Computed values

| crystal | symmetry | functional | remark | result |
|---|---|---|---|---|
| Sr2CoSe4 | P2_1/c, No. 14 | r2SCAN | the magnetic order is undecided | largest atomic moment 1.28 μB; magnetisation 0.07 T; size of the spin polarisation at Fermi level 100 %; lead of parallel spins over the best other order 0.0 meV per magnetic atom |
| Ba5CAs2 | C2, No. 5 | r2SCAN | - | largest atomic moment 0.05 μB; magnetisation 0.00 T; size of the spin polarisation at Fermi level 0.00 % |
| Fe3Zn3As4 | Pmmn, No. 59 | r²SCAN+rVV10 | - | largest atomic moment 2.91 μB; magnetisation 0.00 T; lead of parallel spins over the best other order -238 meV per magnetic atom |
| Sr2YMnO5 | Pnma | r²SCAN+U | - | largest atomic moment 3.23 μB; magnetisation 0.00 T; lead of parallel spins over the best other order -5 meV per magnetic atom |
| Ru2VO4F2 | Pc, No. 7 | r²SCAN+U | - | largest atomic moment 1.46 μB; magnetisation 0.24 T; lead of parallel spins over the best other order -39.8 meV per magnetic atom |
| Zn6Fe23O40 | Cm, No. 8 | r²SCAN+U | - | largest atomic moment 4.01 μB; magnetisation 1.17 T; lead of parallel spins over the best other order -72 meV per magnetic atom |
| NbMn4Al8 | I4/mmm, No. 139 | r2SCAN | - | largest atomic moment 2.57 μB; magnetisation 0.60 T; size of the spin polarisation at Fermi level 27 %; lead of parallel spins over the best other order 54 meV per magnetic atom |
| CuTiTeO5 | P2_12_12_1, No. 19 | r²SCAN+rVV10 | - | largest atomic moment 0.64 μB; magnetisation 0.00 T; lead of parallel spins over the best other order -30 meV per magnetic atom |